Computed values

Q: What does DFT-r2SCAN give for the (10-10) face of V$_3$Mo$_3$Si$_2$ (R32) (3.9 Å film)?
A: The mean distance to the closest neighbouring atom is 2.411 Å, the height difference between the highest and lowest nuclei in the film is 2.401 Å and the minimum atomic pair distance r$_{min}$ is 2.306 Å.

Task: estimate the DFT-r2SCAN result for the (100) face of Nb$_2$In$_5$ (P4/mbm) (15.0 Å film).
Answer: mean distance to the closest neighbouring atom 2.925 Å, height difference between the highest and lowest nuclei in the film 14.15 Å and minimum atomic pair distance r$_{min}$ 2.838 Å

Task: estimate the DFT-PBEsol result for the (010) face of MnAlSi (Pnma) (4.5 Å film) (remark: doubtful).
Answer: mean distance to the closest neighbouring atom 2.449 Å, height difference between the highest and lowest nuclei in the film 3.443 Å and minimum atomic pair distance r$_{min}$ 2.390 Å

Task: estimate the DFT-r2SCAN result for the (100) surface of LaPtGe3 (P2/m) (8.5 Å film).
Answer: mean distance to the closest neighbouring atom 2.588 Å, height difference between the highest and lowest nuclei in the film 9.036 Å and minimum atomic pair distance r$_{min}$ 2.378 Å

Q: What does DFT-r2SCAN give for the (11-20) surface of AgCu3 (R-3m) (5.3 Å film)?
A: The mean distance to the closest neighbouring atom is 2.476 Å, the height difference between the highest and lowest nuclei in the film is 4.505 Å and the minimum atomic pair distance r$_{min}$ is 2.409 Å.

Q: What does DFT-r2SCAN give for the (110) surface of Sc2NiIn (P4/mmm) (6.7 Å film)?
A: The mean distance to the closest neighbouring atom is 2.756 Å, the height difference between the highest and lowest nuclei in the film is 4.767 Å and the minimum atomic pair distance r$_{min}$ is 2.485 Å.

Task: estimate the r²SCAN+D3(BJ) result for an atomically thin sheet of TaMoS$_4$ (Pmma) (1 layer).
Answer: mean distance to the closest neighbouring atom 2.425 Å, vertical height h between the lowest and highest atoms 3.105 Å, length of lattice vector a 3.266 Å and b 5.664 Å

Q: What does DFT-PBEsol give for the (11-20) face of CaPuO$_4$ (R-3m) (5.8 Å film)?
A: The mean distance to the closest neighbouring atom is 2.057 Å, the height difference between the highest and lowest nuclei in the film is 4.122 Å and the minimum atomic pair distance r$_{min}$ is 1.907 Å.

Task: estimate the DFT-r2SCAN result for the (010) surface of Au6Ag5Sn (C2/m) (4.4 Å film).
Answer: mean distance to the closest neighbouring atom 2.846 Å, height difference between the highest and lowest nuclei in the film 2.882 Å and minimum atomic pair distance r$_{min}$ 2.810 Å

Task: estimate the DFT-r2SCAN result for the (001) face of Ni$_2$Cu (I4$_1$/amd) (10.5 Å film).
Answer: mean distance to the closest neighbouring atom 2.435 Å, height difference between the highest and lowest nuclei in the film 8.773 Å and minimum atomic pair distance r$_{min}$ 2.396 Å

Task: estimate the DFT-r2SCAN result for the (11-20) face of Ta$_2$Nb$_2$CN$_3$ (P-3m1) (6.1 Å film).
Answer: mean distance to the closest neighbouring atom 2.082 Å, height difference between the highest and lowest nuclei in the film 4.997 Å and minimum atomic pair distance r$_{min}$ 2.028 Å

Task: estimate the DFT-PBEsol result for the (010) surface of Bi3SbSe6 (P21/m) (6.1 Å film).
Answer: mean distance to the closest neighbouring atom 2.673 Å, height difference between the highest and lowest nuclei in the film 6.790 Å and minimum atomic pair distance r$_{min}$ 2.558 Å

Q: What does rVV10 give for an atomically thin sheet of SnB$_2$O$_3$F$_2$ (P31m) (5 layers)?
A: The mean distance to the closest neighbouring atom is 1.545 Å, the vertical height h between the lowest and highest atoms is 22.81 Å and the average spacing between adjacent layers is 4.872 Å.

Task: estimate the DFT-r2SCAN result for the (10-10) face of Hf$_2$PdP$_2$ (P6$_3$/mmc) (13.5 Å film).
Answer: mean distance to the closest neighbouring atom 2.456 Å, height difference between the highest and lowest nuclei in the film 12.28 Å and minimum atomic pair distance r$_{min}$ 2.196 Å

Task: estimate the DFT-r2SCAN result for the (10-10) face of Ru$_2$RhAl$_3$ (P-3m1) (14.6 Å film).
Answer: mean distance to the closest neighbouring atom 2.540 Å, height difference between the highest and lowest nuclei in the film 13.26 Å and minimum atomic pair distance r$_{min}$ 2.483 Å

Task: estimate the DFT-r2SCAN result for the (001) face of TiTaGe (I4/mmm) (21.2 Å film).
Answer: mean distance to the closest neighbouring atom 2.656 Å, height difference between the highest and lowest nuclei in the film 18.61 Å and minimum atomic pair distance r$_{min}$ 2.613 Å

Task: estimate the DFT-PBEsol result for a (001) film of Ba4PbAt4 (about 11 Å thick (on the ordered crystal's own axes), with Br for the outermost At).
Answer: mean distance to the closest neighbouring atom 3.313 Å, vertical height h between the lowest and highest atoms 7.853 Å and nearest-neighbour separation between a substitutional atom and the host film 3.174 Å

Q: What does DFT-r2SCAN give for the (101) face of elemental gallium-III (I4/mmm) (9.5 Å film)?
A: The mean distance to the closest neighbouring atom is 2.787 Å, the height difference between the highest and lowest nuclei in the film is 6.823 Å and the minimum atomic pair distance r$_{min}$ is 2.764 Å.

Q: What does DFT-r2SCAN give for the (110) face of Nb$_5$Ir$_4$Pd (P4/mmm) (6.0 Å film)?
A: The mean distance to the closest neighbouring atom is 2.647 Å, the height difference between the highest and lowest nuclei in the film is 4.284 Å and the minimum atomic pair distance r$_{min}$ is 2.540 Å.

Q: What does DFT-r2SCAN give for the (100) face of CaYSe$_2$F (P4/nmm) (7.9 Å film)?
A: The mean distance to the closest neighbouring atom is 2.519 Å, the height difference between the highest and lowest nuclei in the film is 6.681 Å and the minimum atomic pair distance r$_{min}$ is 2.183 Å.

Task: estimate the DFT-r2SCAN result for the (100) face of YNi$_2$Sb$_2$ (P4/nmm) (6.5 Å film).
Answer: mean distance to the closest neighbouring atom 2.585 Å, height difference between the highest and lowest nuclei in the film 5.219 Å and minimum atomic pair distance r$_{min}$ 2.404 Å

Q: What does DFT-r2SCAN give for the (11-20) face of TiZnGa (P6$_3$/mmc) (8.4 Å film)?
A: The mean distance to the closest neighbouring atom is 2.574 Å, the height difference between the highest and lowest nuclei in the film is 6.754 Å and the minimum atomic pair distance r$_{min}$ is 2.388 Å.

Task: estimate the DFT-PBEsol result for a (010)-oriented film of FeCoSi (about 7 Å thick, with Rh for the outermost Co).
Answer: mean distance to the closest neighbouring atom 2.338 Å, vertical height h between the lowest and highest atoms 6.200 Å and nearest-neighbour separation between a substitutional atom and the host film 2.422 Å

Task: estimate the DFT-r2SCAN result for the (100) face of CaGa$_2$Al$_2$ (P4/nmm) (8.6 Å film).
Answer: mean distance to the closest neighbouring atom 2.701 Å, height difference between the highest and lowest nuclei in the film 6.908 Å and minimum atomic pair distance r$_{min}$ 2.518 Å